glassy cobalt-silicon-phosphorus (62 at.% Co, 14 at.% Si and 24 at.% P) by r²SCAN (remark: a learned potential made the glass) => density 7.20 g/cm³
Si-doped In2O3 glass (9 cation % Si) by r2SCAN+rVV10 (remark: a learned potential made the glass) => density 6.52 g/cm³
Si16.4B11.1Ti5Al3.2O64.3 glass by r2SCAN+rVV10 (remark: a learned potential made the glass) => density 2.347 g/cm³, Young's modulus 56.253 GPa, mean coordination of the cations 3.806, mean bond length 1.607 Å, formation energy -2.888 eV/atom
amorphous Si61B20Ge19 oxide by r2SCAN+rVV10 (remark: a learned potential made the glass) => density 2.449 g/cm³, Young's modulus 53.202 GPa, mean coordination of the cations 3.797, mean bond length 1.605 Å, formation energy -2.643 eV/atom